Computed values

Formula, Symmetry, Functional, Result, lab value
VP2O7, "C2, no. 5", r²SCAN+U, magnetic moment per atom 0.1 μB/atom, -
BaHgS2, "R-3m, no. 166", r²SCAN+rVV10, formation energy -1.3 eV atom⁻¹, -
Tl2SrTa2O7, I4/mmm, r²SCAN+rVV10, formation energy -2.7 eV atom⁻¹, -
Li2ZrN2, P-3m1, HSE, theoretical bandgap energy 2.8 eV, -
CeOs2Ir2B4, "P-4, no. 81", GGA-PBE, formation energy -0.5 eV atom⁻¹, -
KTl2AlF6, "Fm-3m, no. 225", GGA-PBE, atomic volume 17 Å^3/atom, -
NaTl2ScBr6, Fm-3m, HSE, theoretical bandgap energy 4.3 eV, -
Ca3Al2P4, "C2/c, no. 15", r²SCAN, volumetric mass density 2.47 g/cm³; energy relative to the most stable decomposition products -35 meV atom⁻¹; E_coh per atom 4.19 eV atom⁻¹, "density 2.474 g/cm³ (monoclinic, 200 K, calculated from X-ray cell)"
SrCdO2, "R-3m, no. 166", HSE, atomic volume 15 Å^3/atom, -
BaTi2N2Se2, "Immm, no. 71", r²SCAN, magnetic moment per atom 0.0 μB/atom, -
ScCrFeSi2, "Cmme, no. 67", r²SCAN, highest magnetic moment on any atom 2.42 μB; magnetization 0.00 T; magnitude of the spin polarization at the Fermi level 0.0 %; energy of the lowest non-ferromagnetic order relative to the ferromagnetic state -39.7 meV per magnetic atom, -
Ta2NbI7, "I4/mmm, no. 139", r²SCAN+rVV10, atomic volume 35 Å^3/atom, -